Simulation summary

According to DFT-r2SCAN, Ni2GaO4 (Fd-3m) has a shear modulus of 52 GPa and an elastic modulus of 144 GPa.
According to r2SCAN+rVV10, Rb2AgVS4 (Fddd) has a shear modulus of 10 GPa and an elastic modulus of 25 GPa.